Calculations on the Y-Pb compound Y5Pb3 [P63/mcm] with DFT (r2SCAN) yield a DOS at the Fermi level of 0.50 per eV per atom.
Calculations on Ti6GaC [R-3] with DFT (r2SCAN) yield a DOS at the Fermi level of 0.65 per eV per atom.
Calculations on the La-Mg-Ag compound La3MgAg [Cmcm] with DFT (r2SCAN) yield a DOS at the Fermi level of 0.96 per eV per atom.
With DFT (r2SCAN), we obtain for Hf2NiPdCu2In2 [P-4m2] a DOS at the Fermi level of 0.36 per eV per atom.
With DFT (r2SCAN), we obtain for Cu2BeGeSe4 [I-42m] a DOS at the Fermi level of 0.017 per eV per atom.
With DFT (r2SCAN), we obtain for the Hf-Mo-Ir compound Hf2MoIr [P4/mmm] a DOS at the Fermi level of 0.75 per eV per atom.
With DFT (r2SCAN), we obtain for La2CoAl4Ge2 [I4/mmm] a DOS at the Fermi level of 0.27 per eV per atom.
Calculations on the Mg-Sn-Bi compound Mg4Sn2Bi [P21/m] with DFT (r2SCAN) yield a DOS at the Fermi level of 0.41 per eV per atom.
With DFT (r2SCAN), we obtain for the Mg-In-Sn compound Mg8In2Sn [C2/m] a DOS at the Fermi level of 0.38 per eV per atom.
Calculations on CuMnI4 [I-4] with r2SCAN+U+rVV10 yield a DOS at the Fermi level of 0.63 per eV per atom.
With DFT (r2SCAN), we obtain for the La-Pt-Sn compound La2Pt6Sn [C2/m] a DOS at the Fermi level of 0.41 per eV per atom.
Calculations on LaAu4 [I4/mmm] with DFT (r2SCAN) yield a DOS at the Fermi level of 0.30 per eV per atom.